Calculated properties

crystal & case & functional & remark & result \\
\hline
amorphous InGaZnO4 (cooled at 3 K/ps) & In atom (bonded to 6 O at 2.09 to 2.52 Å), defect-free, quenched sample 4 & r2SCAN meta-GGA & such values missed their lab check, which had only other elements; a learned potential made the glass & quadrupole coupling C_Q of ¹¹⁵In -255 MHz; field-gradient asymmetry η 0.53 \\
a-InGaZnO (In:Ga:Zn = 4:1:1) & In atom (neighbours O at 2.11, 2.11, 2.20, 2.21, 2.27 and 2.38 Å; nearest metal In at 3.30 Å; 2.59 Å from the defect) at interstitial H (charge +1; as a hydroxyl; nearest metals In at 2.3 Å, In at 2.6 Å, Zn at 2.6 Å, In at 2.6 Å and In at 2.8 Å) & r2SCAN meta-GGA & such values missed their lab check, which had only other elements; a learned potential made the glass & quadrupole coupling C_Q of ¹¹⁵In 112 MHz; field-gradient asymmetry η 0.56 \\
amorphous In2O3 & In atom (bonded to 5 O at 2.09 to 2.22 Å), defect-free, quenched sample 1 & r2SCAN with semicore states & such values missed their lab check, which had only other elements; a learned potential made the glass & quadrupole coupling C_Q of ¹¹⁵In 220 MHz \\
indium zinc oxide (amorphous, 5 In per 1 Zn) & In atom (bonded to 4 O; to 6 O without the defect; 2.79 Å from the defect) at an O vacancy holding one H (charge +1; as H on metal; the missing O was bonded to 3 In and 1 Zn; nearest metals In at 2.0 Å, Zn at 2.5 Å, In at 2.6 Å, In at 2.8 Å and In at 3.0 Å) & r2SCAN meta-GGA & such values missed their lab check, which had only other elements; a learned potential made the glass & quadrupole coupling C_Q of ¹¹⁵In 360 MHz; field-gradient asymmetry η 0.77 \\
a-InGaZnO (In:Ga:Zn = 5:1:3) & In atom (bonded to 5 O at 2.09 to 2.19 Å), defect-free, quenched sample 3 & HSE06 on r2SCAN geometries & such values missed their lab check, which had only other elements; a learned potential made the glass; the sign means little, as η is near 1 & quadrupole coupling C_Q of ¹¹⁵In 244 MHz \\
a-InGaZnO (In:Ga:Zn = 4:2:3) & In atom (bonded to 5 O; to 6 O without the defect; 2.56 Å from the defect) at an O vacancy holding two H (charge 0; as two H on metals; the missing O was bonded to 4 In; nearest metals In at 2.1 Å, In at 2.2 Å, In at 2.6 Å, In at 2.6 Å and In at 3.3 Å) & LAK on r2SCAN geometries & such values missed their lab check, which had only other elements; a learned potential made the glass; the sign means little, as η is near 1 & quadrupole coupling C_Q of ¹¹⁵In -283 MHz \\
a-InGaZnO (In:Ga:Zn = 3:1:2) & In atom (bonded to 5 O; 3.30 Å from the defect) at interstitial H (charge +1; as a hydroxyl; nearest metals Zn at 2.3 Å, Ga at 2.4 Å, Zn at 2.7 Å, In at 2.8 Å and Ga at 2.9 Å) & LAK on r2SCAN geometries & such values missed their lab check, which had only other elements; a learned potential made the glass & quadrupole coupling C_Q of ¹¹⁵In -284 MHz \\
amorphous In-Ga-Zn oxide (In:Ga:Zn = 3:1:1) & In atom (bonded to 6 O at 2.11 to 2.25 Å), defect-free, quenched sample 3 & r2SCAN with semicore states & such values missed their lab check, which had only other elements; a learned potential made the glass & quadrupole coupling C_Q of ¹¹⁵In -92 MHz \\